HSE gives the Li_Ga–H_i complex in wurtzite GaN (P63mc) (charge 0, spin 1/2, about Cs symmetry, nucleus: Ga with 4 N at 1.92 to 1.94 Å, 1.94 Å from the atom with the most spin, mean of 2 alike) a CQ(⁶⁹Ga) of 13.7 MHz, a ηQ of 0.45, an atomic spin population (Voronoi partitioning) of -0.006 electrons, an atomic s spin population ρs (PAW sphere) of -0.006 electrons, a PAW-sphere p spin population of the atom of -0.011 electrons and a d contribution to the site's PAW-sphere spin magnetisation of 0.009 electrons. DD-r²SCAN gives Ga_Sn in tetragonal rutile SnO2 (total magnetic moment 2 μB for q = +1 and 1 μB for q = 0, metastable configuration at q = 0) a ΔQ in the one-dimensional configuration coordinate diagram (+1/0) of 3.44 amu^½ Å and a maximum atomic displacement between charge states +1 and 0 of 0.19 Å. transition-state theory with Eckart tunneling on PBE0-D3(BJ)//ωB97X-D3(BJ) gives the gas-phase oxidative addition Ru(CH2CHCH2)2 + CH3CH2I → Ru(CH2CHCH2)2(C2H5)I (remark: the same calculation in ωB97M-V missed its lab check on rates; part of the path wasn't followed, so the barrier may be higher; overstated, as the saddle lies below the reactants; may be far slower at low pressure; backside and radical paths weren't searched) a log10 of the high-pressure-limit rate constant (cm³ molecule⁻¹ s⁻¹) at 100 °C of -10.1, a log10 of the high-pressure-limit rate constant (cm³ molecule⁻¹ s⁻¹) at 200 °C of -11.2, a log10 of the high-pressure-limit rate constant (cm³ molecule⁻¹ s⁻¹) at 300 °C of -12.0 and a log10 of the high-pressure-limit rate constant (cm³ molecule⁻¹ s⁻¹) at 400 °C of -12.6. harmonic transition-state theory on rev-vdW-DF2 predicts that the reaction Hf(NH3)Br2* → Hf(NH3)Br* + Br* on Hf/N-terminated HfN(100) (remark: this method missed its lab check on barriers) has a log10 of the forward rate constant in s⁻¹ at 200 °C of 5.2, a log10 of the forward rate constant in s⁻¹ at 300 °C of 6.5 and a log10 of the forward rate constant in s⁻¹ at 400 °C of 7.4. LDA on rescaled PBEsol geometries gives the open step along [11-2] on the N-ended (111) surface of TiN (Fm-3m) (unreconstructed, one layer high) (remark: not checked against measurements; may include a rearrangement that the flat terrace's cell can't make; the unreconstructed terrace may be unstable against steps; fitted to a few narrow terraces) a step-step interaction coefficient A (energy per unit length A/w², terrace width w) of 3345 meV Å. RPBE//rev-vdW-DF2 predicts that the reaction Ta(N(CH3)2)5(NH2)* + H* → Ta(N(CH3)2)4(NH2)* + HN(CH3)2* on N-terminated ε-TaN(10-11) (remark: this method puts whole depositions too far uphill) has a reaction energy with each species adsorbed separately of -2.08 eV. r²SCAN on r²SCAN+rVV10 geometries gives a surface O atom (bonded to 2 Al; 2.7 Å below the adsorbate-free surface's top heavy atom) beside reacted OH (turned into H2O (with H from the slab, on Al)) on amorphous Al2O3 with 7.2 OH groups/nm² (adsorbate coverage of 0.90 per nm²) (remark: one small patch, and a learned potential made the glass; the surface is metastable, as it has a lower form; other products may be lower) a Bader atomic charge q(O) in the electronic ground state of -1.14 e and an on-site spin magnetic moment μs of O (ground state, no core hole) of 0.56 μ_B. DD-r²SCAN gives F_C in zinc-blende SiC (spin-polarized, total moment 0 μB at charge state +3 and 1 μB at charge state +2) (remark: such values missed their lab check) an emission linewidth at 0 K for electron capture by the +3 charge state of 0.28 eV and a free-to-bound emission linewidth at 0 K (hole capture in charge state +2) of 0.32 eV. HISS gives P on Si's site with added H near the interface of nitrided SiO2 on the polar faces of 4H-SiC (d = 0.7 Å into 4H-SiC, interface 1, 4H-SiC (0001) (Si face)/nitrided SiO2) (remark: one site in one model; not checked against measurements) an energy of the passivation reaction with atoms taken from or returned to H2 molecules, for a Fermi level in the middle of the 4H-SiC band gap (negative when exothermic) of -0.39 eV. HSE06 on r²SCAN geometries predicts that an O atom (bonded to 4 Zn at 1.93 to 2.06 Å) in amorphous phase of In-Ga-Zn-O with 1:3:6 cation stoichiometry (non-defective cell, melt-quench realization 8) (remark: such values missed their lab check; a learned potential made the glass) has a nuclear quadrupole coupling constant C_Q of ¹⁷O of 1.97 MHz. HSE gives Ti on Hf's site next to interstitial O in HfO2 (Pca21) (charge +1, spin 1/2, about C1 symmetry, nucleus: O with 1 O at 1.31 Å, 1 Ti at 2.05 Å and 1 Hf at 2.25 Å, part of the defect, 1.31 Å from the atom with the most spin) (remark: this charge is never the stable one; the electron may be partly the host's own) a PAW-sphere p spin population of the atom of 0.322 electrons. HSE06 ΔSCF on r²SCAN+rVV10 geometries gives a surface In atom (bonded to 5 O, and to N of the adsorbate; 1.6 Å below the adsorbate-free surface's top heavy atom) beside reacted Hf(NMe2)4 (turned into C8H25HfN4 (with H from the slab, on In and O)) on OH-terminated bixbyite In2O3(111) with a bridging OH density of 3.4 nm⁻² (adsorbate coverage of 0.56 per nm²) (remark: its lab check passed, but had no case like this; other products may be lower) an indium 3d5/2 core-electron binding energy shift (ΔCEBE) from the same level in the substrate of 0.23 eV. r²SCAN+rVV10 predicts that the reaction O-ZrI3* + H2O → O-ZrI2(OH)* + HI (co-reactant's ligand exchange; following O-H* + ZrI4 → O-ZrI3* + HI; the grafted Zr is bonded to one O and one OH of the surface) on OH-terminated α-cristobalite SiO2(101) with 4.9 OH nm⁻² as single silanols (computational cell spanning 1.63 nm^2) has a ΔZPE‡ relative to the adsorbed pre-reaction complex of -0.23 eV, a vibrational zero-point contribution to the saddle-point energy relative to the reactants at infinite separation of -0.13 eV and a zero-point vibrational energy (ZPVE) correction to the energy of reaction, from separated reactants to separated products of -0.09 eV. LAK on r²SCAN geometries predicts that a Zn atom (with a share of the trapped electrons; neighbours O at 1.91, 1.94 and 2.07 Å; nearest metal In at 2.66 Å; 1.99 Å from the defect) at an O vacancy with one H 3.5 Å away (charge -1; as H on metal; the missing O was bonded to 1 In and 3 Zn; the metals nearest to the vacant site are In at 1.6 Å, In at 1.8 Å, Zn at 2.0 Å, Zn at 3.6 Å and In at 3.9 Å) in amorphous InGaZnO4 cooled from the melt at 270 K/ps (remark: such values missed their lab check; a learned potential made the glass; metals trap two of the electrons, and in HSE06 such forms are almost never as stable as charge +1; includes a lasting rearrangement of the glass; the sign means little, as η is near 1) has a nuclear quadrupole coupling constant C_Q of ⁶⁷Zn of -15.9 MHz and an asymmetry parameter η of the electric field gradient tensor of 0.96. r²SCAN+rVV10 gives a 6-atom Mn nanocluster on the CH3-capped Si(111) surface, one CH3 per top Si atom (unreacted adsorbed state) (remark: this method missed its lab check; may include a change of the surface itself; rests on an intact structure that is metastable against reacting with the surface; its magnetic state differs between methods; the flat form isn't level) a heaped or upright minus flat-lying energy difference of -1.06 eV. harmonic transition-state theory on rev-vdW-DF2 predicts that the CO2* → CO* + O* step on the (101) face of Al/Cu-terminated θ-CuAl2 (remark: this method missed its lab check on barriers; the surface itself rearranges) has a log10 of the forward rate constant in s⁻¹ at 200 °C of 6.9, a log10 of the forward rate constant in s⁻¹ at 300 °C of 8.1, a log10 of the forward rate constant in s⁻¹ at 400 °C of 8.9, a 300 °C reverse rate constant per site at unit coverages, log10(k/s⁻¹) of 0.1 and a reactive sticking coefficient at 300 °C (log10) of -2.0.